Relaxed structures from a DFT study of interstitial W in Al7BN8 (Cm)

They can include metastable forms and reference structures, such as a clean host or a free molecule. Learned potentials proposed many of the starting structures, and made any amorphous part.

A periodic cell (Al42B6N48W), relaxed in DD-RSH-CAM with forces of up to 0.18 eV/Å left:
97
Lattice="9.7657 0 0.0055 4.8829 -9.1373 0.0027 -0.0177 0 -10.5579" pbc="T T T"
Al 5.029 -6.111 -10.55
N 8.043 -9.103 -10.548
Al 9.912 -9.104 -10.548
N 12.926 -6.111 -10.545
Al 4.905 -3.039 -10.54
N 8.008 -3.039 -10.491
Al 9.895 -3.039 -10.545
Al 2.503 -4.607 -9.732
N 10.437 -4.588 -9.721
Al 2.503 -1.47 -9.733
N 10.436 -1.489 -9.722
N 5.496 -7.645 -9.619
Al 7.379 -7.643 -9.635
N 10.379 -7.57 -9.617
Al 12.262 -7.57 -9.632
N 5.481 -4.564 -9.624
Al 7.378 -4.578 -9.649
N 5.481 -1.514 -9.624
Al 7.378 -1.501 -9.65
N 8.234 -4.793 -7.989
N 8.233 -1.287 -7.989
Al 4.748 -4.705 -7.931
Al 10.112 -4.659 -7.91
Al 4.745 -1.371 -7.932
Al 10.111 -1.419 -7.911
N 7.92 -7.762 -7.781
Al 4.944 -7.597 -7.845
Al 9.829 -7.619 -7.844
N 12.801 -7.452 -7.778
N 2.871 -4.777 -7.846
N 2.868 -1.298 -7.848
N 4.738 -3.036 -7.067
B 6.126 -3.038 -7.072
B 7.321 -9.068 -7.008
Al 12.271 -9.097 -6.993
N 5.745 -9.05 -6.962
N 10.63 -6.168 -6.96
N 5.537 -6.064 -7.011
Al 7.388 -6.118 -6.997
B 12.205 -6.144 -7.005
Al 2.632 -3.036 -6.968
W 7.954 -3.042 -6.999
N 10.419 -3.038 -6.977
N 5.536 -0.015 -7.011
N 7.904 -9.119 -5.391
N 12.788 -6.095 -5.387
Al 4.906 -6.073 -5.276
N 8.013 -6.062 -5.255
Al 4.905 -0.005 -5.276
N 8.012 -0.015 -5.254
Al 5.013 -9.111 -5.239
Al 9.896 -6.104 -5.237
Al 4.849 -3.039 -5.154
N 2.983 -3.039 -5.142
Al 10.008 -3.039 -5.123
N 8.147 -3.038 -4.984
N 10.401 -7.652 -4.355
N 5.518 -7.563 -4.357
Al 7.399 -7.57 -4.368
Al 12.281 -7.644 -4.365
Al 2.513 -4.59 -4.309
N 5.496 -4.562 -4.344
Al 7.392 -4.597 -4.289
N 10.439 -4.62 -4.297
Al 2.513 -1.487 -4.309
N 5.495 -1.515 -4.344
Al 7.391 -1.48 -4.289
N 10.439 -1.458 -4.297
Al 4.981 -7.611 -2.586
Al 9.863 -7.605 -2.583
N 12.831 -7.732 -2.529
N 7.949 -7.482 -2.533
N 7.937 -4.721 -2.461
Al 4.982 -4.551 -2.548
Al 9.858 -4.598 -2.549
N 3.073 -4.441 -2.482
N 3.072 -1.635 -2.483
Al 4.982 -1.527 -2.548
Al 9.858 -1.48 -2.548
N 7.937 -1.356 -2.461
N 5.569 -9.104 -1.707
Al 7.406 -9.107 -1.701
N 10.616 -9.126 -1.733
B 12.254 -9.127 -1.701
N 5.734 -6.089 -1.736
B 7.371 -6.086 -1.705
N 10.453 -6.109 -1.704
Al 12.289 -6.107 -1.698
B 2.489 -3.038 -1.72
N 5.58 -3.038 -1.696
Al 7.415 -3.038 -1.674
N 10.61 -3.039 -1.744
N 12.752 -9.107 -0.142
N 7.87 -6.108 -0.146
N 3.036 -3.038 -0.133
Al 4.886 -9.125 -0.006
Al 9.769 -6.091 -0.004

A periodic cell (Al42B6N48W, charge +1, atomic moments summing to 0.8 μB), relaxed in r2SCAN with forces of up to 0.14 eV/Å left:
97
Lattice="9.7657 0 0.0055 4.8829 -9.1373 0.0027 -0.0177 0 -10.5579" pbc="T T T"
Al 5.007 -6.065 -10.518
N 12.894 -6.111 -10.537
Al 9.889 -3.071 -10.516
N 8.011 -3.026 -10.541
Al 5.129 -9.136 -10.399
N 2.976 0 -10.442
Al 4.835 0 -10.43
N 13.028 -9.136 -10.304
Al 2.516 -4.604 -9.651
N 5.555 -7.552 -9.589
Al 7.395 -7.581 -9.595
N 10.391 -7.619 -9.645
Al 12.285 -7.578 -9.569
N 10.404 -4.617 -9.643
N 5.52 -4.518 -9.645
Al 7.4 -4.533 -9.648
Al 2.512 -1.557 -9.598
Al 7.402 -1.558 -9.574
N 10.437 -1.583 -9.587
N 5.508 -1.518 -9.647
Al 4.981 -4.57 -7.872
Al 9.865 -4.565 -7.87
N 7.961 -7.731 -7.78
Al 4.978 -7.578 -7.836
Al 9.869 -7.623 -7.842
N 3.069 -4.695 -7.823
N 7.954 -4.443 -7.82
N 7.944 -1.675 -7.753
Al 9.861 -1.557 -7.834
Al 4.988 -1.513 -7.845
N 3.08 -1.407 -7.782
N 12.828 -7.462 -7.748
N 5.729 -9.135 -7.037
N 10.466 -9.136 -6.989
N 5.574 -6.064 -6.994
Al 7.412 -6.07 -6.994
N 10.618 -6.087 -7.028
B 12.254 -6.086 -6.994
Al 2.529 -3.068 -6.997
B 7.371 -3.054 -6.999
N 10.457 -3.07 -6.992
N 5.736 -3.047 -7.03
B 2.49 0.001 -7.018
Al 7.418 0 -6.969
N 12.756 -6.066 -5.422
N 7.873 -3.073 -5.426
N 3.035 0 -5.428
Al 5.023 -9.136 -5.284
Al 4.887 -6.078 -5.297
N 8.065 -6.069 -5.277
Al 9.932 -6.064 -5.286
N 3.182 -3.068 -5.28
Al 5.049 -3.072 -5.289
Al 9.77 -3.058 -5.295
Al 4.923 0 -5.281
N 8.024 0 -5.219
N 5.559 -7.586 -4.451
Al 7.398 -7.575 -4.474
Al 2.513 -1.561 -4.481
N 10.441 -1.55 -4.451
N 10.385 -7.615 -4.354
Al 12.277 -7.597 -4.394
Al 7.399 -4.609 -4.37
Al 2.517 -4.529 -4.372
N 5.502 -1.521 -4.356
Al 7.395 -1.542 -4.399
N 5.517 -4.603 -4.349
N 10.401 -4.533 -4.347
Al 9.618 -7.45 -2.686
N 13.12 -7.395 -2.696
Al 4.728 -1.69 -2.691
N 8.243 -1.745 -2.699
Al 5.282 -7.502 -2.643
N 7.751 -7.419 -2.576
Al 4.969 -4.55 -2.579
Al 9.85 -4.59 -2.578
N 2.859 -1.713 -2.581
Al 10.18 -1.633 -2.64
N 7.944 -4.729 -2.516
N 3.063 -4.408 -2.517
B 6.142 -0.009 -1.858
N 4.783 0 -1.805
W 8.03 -0.007 -1.787
N 5.533 -9.135 -1.705
Al 7.503 -9.134 -1.697
N 10.445 -6.131 -1.743
N 5.756 -5.997 -1.682
B 7.338 -6.023 -1.717
Al 12.295 -6.03 -1.712
B 2.455 -3.12 -1.714
Al 7.411 -3.11 -1.715
N 10.64 -3.143 -1.681
N 5.561 -3.005 -1.747
N 7.923 -6.08 -0.126
N 3.04 -3.057 -0.131
Al 9.811 -6.105 -0.003
Al 4.929 -3.032 -0.007

A periodic cell (Al42B6N48W, charge -1, atomic moments summing to 0.8 μB), relaxed in r2SCAN with forces of up to 0.18 eV/Å left:
97
Lattice="9.7657 0 0.0055 4.8829 -9.1373 0.0027 -0.0177 0 -10.5579" pbc="T T T"
N 12.903 -6.039 -10.532
N 8.021 -3.097 -10.535
Al 0.036 -0.001 -10.534
N 5.542 -7.604 -9.676
Al 7.404 -7.648 -9.668
Al 7.39 -4.6 -9.665
N 10.395 -4.597 -9.667
Al 2.505 -4.537 -9.668
N 5.514 -4.54 -9.669
Al 2.522 -1.489 -9.671
N 10.427 -1.533 -9.673
N 10.357 -7.569 -9.631
N 5.474 -1.568 -9.633
Al 12.222 -7.402 -9.468
Al 7.338 -1.736 -9.471
N 8.103 -0.001 -9.294
Al 4.923 -7.588 -7.913
Al 9.833 -7.615 -7.857
Al 4.956 -4.577 -7.894
Al 9.839 -4.56 -7.891
Al 9.805 -1.55 -7.911
Al 4.952 -1.522 -7.858
N 7.922 -7.761 -7.814
N 3.048 -4.612 -7.843
N 7.933 -4.526 -7.84
N 3.042 -1.376 -7.815
N 12.79 -7.271 -7.674
N 7.906 -1.867 -7.677
Al 7.44 0 -7.179
N 0.799 0 -7.081
B 2.462 -0.001 -7.057
N 10.467 -9.136 -7.046
N 5.55 -6.088 -7.033
Al 7.383 -6.12 -7.007
N 10.572 -6.057 -7.023
B 12.248 -6.013 -6.974
N 5.69 -3.08 -7.025
B 7.365 -3.126 -6.976
Al 2.499 -3.017 -7.01
N 10.433 -3.048 -7.031
N 12.755 -5.984 -5.437
N 7.873 -3.154 -5.44
N 3.018 0 -5.448
Al 4.886 -6.079 -5.324
N 8.02 -6.099 -5.28
Al 9.885 -6.064 -5.288
Al 5.002 -3.074 -5.29
Al 9.769 -3.058 -5.321
N 3.137 -3.039 -5.283
Al 0.121 0 -5.327
Al 4.926 0 -5.327
N 8.002 0 -5.338
N 5.534 -7.593 -4.453
Al 12.268 -7.556 -4.538
Al 7.386 -1.581 -4.542
N 10.417 -1.545 -4.45
Al 7.392 -7.6 -4.433
N 10.391 -7.618 -4.41
N 5.496 -4.605 -4.366
Al 7.378 -4.634 -4.358
Al 2.495 -4.504 -4.361
N 10.379 -4.532 -4.364
Al 2.51 -1.538 -4.435
N 5.509 -1.519 -4.413
N 12.965 -7.344 -2.804
N 8.082 -1.795 -2.808
Al 5.068 -7.544 -2.666
Al 9.951 -1.594 -2.664
Al 9.772 -7.563 -2.647
N 7.871 -7.478 -2.577
Al 4.953 -4.553 -2.595
Al 9.836 -4.586 -2.592
N 2.989 -1.659 -2.579
Al 4.89 -1.574 -2.65
N 7.929 -4.767 -2.518
N 3.044 -4.37 -2.521
W 7.511 -0.002 -1.951
N 5.388 0.001 -1.853
B 7.354 -6.089 -1.755
B 2.471 -3.049 -1.758
N 5.558 -3.038 -1.751
N 0.622 0 -1.797
N 5.735 -6.061 -1.748
N 10.441 -6.1 -1.749
Al 12.283 -6.016 -1.714
Al 7.4 -3.122 -1.717
N 10.618 -3.077 -1.746
Al 2.525 0 -1.736
N 7.904 -6.114 -0.154
N 3.02 -3.023 -0.157
B 7.725 0.001 -0.114
Al 5.03 -6.085 -0.004
Al 9.788 -6.094 -0.028
Al 9.914 -3.052 -0.002
Al 4.905 -3.044 -0.03
N 3.148 0 0
Al 5.078 0 -0.024
